Calculated properties

Compound, System, Theory, Remark, Result
the reaction NiCp(NO)* → Ni(cyclo[CCHCHCHCH])(NO)* + H* on Al/Ni-terminated NiAl(110) precovered with 6.4 CH3 per nm², 0.94 nm² cell, rev-vdW-DF2, "the layer rearranges into a higher form than its reference, and a lower one may exist", carbon-hydrogen distance in the activated complex (bond being broken) 1.72 angstrom; TS imaginary mode frequency with a frozen slab (absolute value) 886 cm^-1; transition-state net Bader charge of the adsorbate -2.08 e; E_ZPE(TS) − E_ZPE(IS) -0.18 eV
the reaction HCHO* → HCO* + H* on Si/Ti-terminated C54-TiSi2(131) (axes a < b < c), -, rev-vdW-DF2, -, carbon-hydrogen distance in the activated complex (bond being broken) 1.71 angstrom; TS imaginary mode frequency with a frozen slab (absolute value) 914 cm^-1; transition-state net Bader charge of the adsorbate -1.57 e; E_ZPE(TS) − E_ZPE(IS) -0.16 eV
the reaction Ni(CH2CHCH2)(Cp)* → Ni(CH2CHCH)(Cp)* + H* on Ni/Si-terminated NiSi(111) precovered with 1.7 CH2CHCH2 per nm², 1.16 nm² cell, rev-vdW-DF2, -, carbon-hydrogen distance in the activated complex (bond being broken) 1.52 angstrom; TS imaginary mode frequency with a frozen slab (absolute value) 1277 cm^-1; transition-state net Bader charge of the adsorbate -1.13 e; E_ZPE(TS) − E_ZPE(IS) -0.19 eV
reaction Cu(hfac)(cod)* → Cu(cyclo[CH2CH2CHCHCH2CHCHCH])(hfac)* + H* on Al-terminated θ-CuAl2(001) precovered with 15.9 Al per nm², "1.83 nm² cell, cod: 1,5-cyclooctadiene, hfac: hexafluoroacetylacetonate", rev-vdW-DF2, -, carbon-hydrogen distance in the activated complex (bond being broken) 1.87 angstrom; TS imaginary mode frequency with a frozen slab (absolute value) 624 cm^-1; E_ZPE(TS) − E_ZPE(IS) -0.22 eV
reaction Rh(C2H4)2(Cp)* → Rh(cyclo[CCHCHCHCH])(C2H4)2* + H* on Rh(211) precovered with 1.7 (Cp) per nm², A = 1.78 nm², rev-vdW-DF2, "the layer rearranges into a higher form than its reference, and a lower one may exist; the search may have missed a lower arrangement of the layer", carbon-hydrogen distance in the activated complex (bond being broken) 1.62 angstrom; TS imaginary mode frequency with a frozen slab (absolute value) 835 cm^-1; transition-state net Bader charge of the adsorbate -0.46 e; E_ZPE(TS) − E_ZPE(IS) -0.17 eV
the reaction Ir(MeCp)(chd)* + O* → Ir(cyclo[C(CH2)CHCHCHCH])(chd)* + OH* on Ir(211) precovered with 7.7 O per nm², "1.82 nm² cell, chd: 1,3-cyclohexadiene", rev-vdW-DF2, "the barrier may be too low, as DFT didn't follow the whole path", carbon-hydrogen distance in the activated complex (bond being broken) 1.29 angstrom; forming H-O bond distance at the TS 1.33 angstrom; TS imaginary mode frequency with a frozen slab (absolute value) 1082 cm^-1; transition-state net Bader charge of the adsorbate 0.26 e; E_ZPE(TS) − E_ZPE(IS) -0.08 eV
reaction Mo(N(CH3)2)4* → Mo(CH3NCH2)(N(CH3)2)3* + H* on Si-terminated tetragonal MoSi2(112) precovered with 6.1 Cl per nm², A = 1.65 nm², rev-vdW-DF2, "the surface itself rearranges; the layer rearranges into a higher form than its reference, and a lower one may exist; the search may have missed a lower arrangement of the layer; may include a further rebuilding of the surface", carbon-hydrogen distance in the activated complex (bond being broken) 1.63 angstrom; TS imaginary mode frequency with a frozen slab (absolute value) 972 cm^-1; transition-state net Bader charge of the adsorbate -0.54 e; E_ZPE(TS) − E_ZPE(IS) -0.03 eV
dissociation of adsorbed Zr(C2H5)I3 into Zr(C2H4)I3* and H* on Al-terminated ZrAl3(110) (D0₂₃ structure), -, rev-vdW-DF2, "the barrier may be too low, as DFT didn't follow the whole path", carbon-hydrogen distance in the activated complex (bond being broken) 1.60 angstrom; TS imaginary mode frequency with a frozen slab (absolute value) 579 cm^-1; transition-state net Bader charge of the adsorbate -1.16 e; E_ZPE(TS) − E_ZPE(IS) -0.13 eV